Calculated properties

formula	system	theory	remark	adsorption energy (negative if bound) [eV]
H2S on a-SiO2 with 4.1 F per nm²	molecular adsorption, coverage 0.69 nm⁻²	HSE06-D3//r²SCAN+rVV10	not checked against measurements; one small patch, and a learned potential made the glass; the surface is metastable, as it has a lower form	-0.35